Computed values

Zn4P6N12Se(211) surface in I-43m, a half-occupied layer of N termination above 2 P, from the bulk band edges by r²SCAN → ionization energy 7.16 eV
Y4Zr3O12(01-2) surface in P-1, 3 O termination above O, from the bulk band edges by HSE06 → ionization energy 7.39 eV